Simulation summary

SevenNet-0 (machine-learned potential) gives neutral interstitial H (H_i) in Ti2PBi [P63/mmc, #194] (32-atom supercell, referenced to the pure elements) a formation energy E_f of -0.32 eV. HSE gives Rh4InSn6 (001) [I-42m, #121] (9.7 Å slab) (remark: doubtful: it includes the strain energy of another functional's geometry) a surface energy γ of 1.02 J/m2. N12-SX predicts that a sheet of AgGaP2S6 [C2, #5] (1-layer) has a calculated smallest valence-to-conduction band gap at the same k-point of 2.635 eV. r²SCAN predicts that Nb2Mo (001) [I4/mmm, #139] (14.6 Å slab) has a work function Φ of 3.78 eV. r²SCAN predicts that a neutral Zn vacancy in Fe2ZnAl [P4/mmm] (32-atom cell) has a DOS within ~0.4 eV of E_F of 0.536 states/eV per atom, a spin polarisation of the electronic states near the Fermi level of -42.48 % and a maximum site-projected spin moment of 2.657 Bohr magnetons. vdW-DF2 predicts that CdGa2GeO6 (001) [C2/c, #15] (10.5 Å slab) (remark: doubtful: it includes the strain energy of another functional's geometry) has a surface energy γ of 0.79 J/m2. HSE gives Y4BiTe3 (100) [I4/mmm, #139] (9.2 Å slab) a work function Φ of 2.88 eV. vdW-DF-cx gives HfZrSe2Te2 [Cm, #8] a DOS within ~0.4 eV of E_F of 0.250 states/eV per atom. r²SCAN gives P at the N position (P_N) in RbVN2 [Fd-3m, #227] (1 out of 16) (remark: doubtful: the cell's symmetry or starting geometry may have kept it from a lower structure) a substitutional energy of 1.64 eV. HSE gives Bi3Sb2S [C2/m, #12] a mean atomic volume of 29.4 Å³ per atom. r²SCAN+rVV10 gives neutral antisite La on the Ca sublattice (LaCa) in Ca2La4As3N2 [I4/mmm, #139] (supercell size: 33 atoms) a DOS within ~0.4 eV of E_F of 0.248 states/eV per atom. GGA-PBEsol predicts that Ge at the Si position (GeSi) (next to 4 Mo, 3 Si and 3 Ti) in Ti4Mo2Si5 [C2/c, #15] (1 out of 20) has a substitutional energy of 0.50 eV. GGA-PBEsol predicts that SrCa2O3 (10-10) [P-3m1, #164] (9.0 Å slab) has an ionisation energy of 2.94 eV. PET-OMat-S (machine-learned potential) gives Mo substituting for Ni in delta-Al3Ni2 [P-3m1] (1 in 12) a substitutional energy of 2.88 eV. LDA predicts that Lu at the Mo position (LuMo) (site 1 of 2) in molybdenum mononitride [P63/mmc, #194] (25% Lu substitution) (remark: doubtful: the average over energy may be far from the value at the Fermi level itself, and can even change the other way) has a DOS within ~0.4 eV of E_F of 0.327 states/eV per atom. r²SCAN predicts that Ni2AlSiGe2 [P1, #1] has a mean atomic volume of 13.8 Å³ per atom. optB86b-vdW gives a sheet of TaSn3S6Se2 [Pm, #6] (1-layer) a DOS within ~0.2 eV of E_F of 0.149 states/eV per atom. PET-OMat-S (machine-learned potential) predicts that Mn3Ge (10-11) [P63/mmc, #194] (6.0 Å slab) has a surface energy γ of 1.91 J/m2. TM gives Pb at the Ta position (PbTa) in TaMnIr2 [P4/mmm, #123] (1 out of 8) a DOS within ~0.4 eV of E_F of 0.701 states/eV per atom, a spin polarisation of the electronic states near the Fermi level of -31.25 %, a net μ_spin per cell of 16.96 Bohr magnetons and a maximum site-projected spin moment of 2.507 Bohr magnetons. GGA-PBEsol predicts that the (100) surface of Au4Cu [I4/m] (9.6 Å film) has a DOS within ~0.2 eV of E_F of 0.304 states/eV per atom. GGA-PBEsol gives Ni3Cu3Al2 [P3m1, #156] a DOS within ~0.4 eV of E_F of 0.796 states/eV per atom, a spin polarisation of the electronic states near the Fermi level of -34.82 % and a maximum site-projected spin moment of 0.599 Bohr magnetons. r²SCAN+SOC predicts that a neutral Ta vacancy (site 5 of 8) in Ta11Mo5 [Pm] (32-atom cell) has a DOS within ~0.4 eV of E_F of 0.936 states/eV per atom. MS-B86bl gives CoPtCu2 (100) [I4/mmm, #139] (7.3 Å slab) a work function Φ of 4.61 eV. GGA-PBEsol gives a neutral Cu-site vacancy (VCu) in Nb3Cu [P4/nmm, #129] (32-atom supercell, Cu-rich conditions) a formation energy E_f of 1.62 eV. r²SCAN gives CoBiS2 [C2/m] a Debye temperature from elastic constants of 260.1 K. GGA-PBEsol predicts that a neutral Mn-site vacancy (VMn) (next to 6 Mn) in Nb3Mn8Si [P3m1, #156] (supercell size: 36 atoms) has a DOS within ~0.4 eV of E_F of 1.240 states/eV per atom, a spin polarisation of the electronic states near the Fermi level of 0.49 %, a net μ_spin per cell of 0.277 Bohr magnetons and a maximum site-projected spin moment of 0.315 Bohr magnetons. MS-B86bl gives Ca at the Zn position (CaZn) in stannite-type copper zinc tin sulphide (1 out of 4) a calculated E_gap (HOMO-LUMO) of 0.283 eV. GGA-PBEsol predicts that Ag2CdSiS4 (100) [I-42m, #121] (13.8 Å slab) has an ionisation energy of 6.10 eV. PET-OMat-S (machine-learned potential) predicts that Ga at the Al position (GaAl) (site 3 of 3) in La2CoAl8 [Cmmm, #65] (1 out of 24) has a substitutional energy of -0.04 eV. N12 gives Ir at the Rh position (IrRh) in YRhPdIn [F-43m, #216] (1 out of 8) a substitutional energy of 0.33 eV. r²SCAN+rVV10 predicts that manganese gallium oxide (110) [C2/m, #12] (8.6 Å slab) (remark: not the ground state) has a maximum site-projected spin moment of 4.311 Bohr magnetons. GGA-PBEsol gives ordered ScIn0.8Ga0.2 [P4/mmm, #123] a mean atomic volume of 20.9 Å³ per atom.